Computed values

Task: estimate the r²SCAN result for an O atom (bonded to 3 Ga; 3.66 Å from the defect) at interstitial H (charge -1; as a hydroxyl; nearest metals Ga at 2.4 Å, Ga at 2.5 Å, In at 2.6 Å, Ga at 3.0 Å and Ga at 3.1 Å) in amorphous In-Ga oxide (In:Ga = 1:5) (remark: such values missed their lab check; a learned potential made the glass; metals trap two of the electrons, and in HSE06 such forms are almost never as stable as charge +1).
Answer: ¹⁷O C_Q 5.45 MHz and ηQ 0.44

Q: What does HSE06 on r2SCAN geometries give for an O atom (bonded to 1 In and 2 Ga; 3.57 Å from the defect) at interstitial H (charge +1; as a hydroxyl; nearest metals In at 2.3 Å, In at 2.6 Å, In at 2.7 Å, In at 2.7 Å and Ga at 3.0 Å) in amorphous indium gallium oxide with an atomic In:Ga ratio of 2:1 (remark: such values missed their lab check; a learned potential made the glass)?
A: The ¹⁷O C_Q is 4.95 MHz.